{"formula": "methylated amorphous SiO2 (a model of SiOCH), with 2.8 Si-CH3 and 1.4 OH per nm²", "case": "reaction O-H* + Ru(tmm)(CO)3 → O-Ru(CO)3(tmm·H)* (Ru(tmm)(CO)3 = tricarbonyl(trimethylenemethane)ruthenium) at a full inhibitor layer of butyltrihydroxysilane (bound by Si(nBu)(OH)3 → SiC4H11O3* + H*; 2.8 per nm²), less one molecule per cell,, 1.45 nm² cell", "xc": "ωB97M-V//r²SCAN+rVV10", "remark": "not checked against measurements; a higher saddle may lie on the way; a surface atom is drawn up, over an unknown barrier; an unconfirmed saddle; one patch of a glass that a learned potential made; the slab may have a lower form", "transition-state energy (relative to the separated reactants) [eV]": 1.09, "activation barrier (from the adsorbed state) [eV]": 1.95, "shift of the transition-state energy by the inhibitor (inhibited less uninhibited surface, each at its best site) [eV]": 0.46}
{"formula": "a-HfO2 with an OH site density of 6.7 sites/nm²", "case": "reaction O-H* + Ti(NMe2)4 → O-Ti(NMe2)3* + HNMe2 (Ti(NMe2)4 = tetrakis(dimethylamido)titanium), 1.19 nm² periodic slab model", "xc": "rev-vdW-DF2//r²SCAN+rVV10", "remark": "r2SCAN+rVV10 missed its lab check on barriers; one patch of a glass that a learned potential made; other bonds change too", "transition-state energy (relative to the separated reactants) [eV]": -1.29}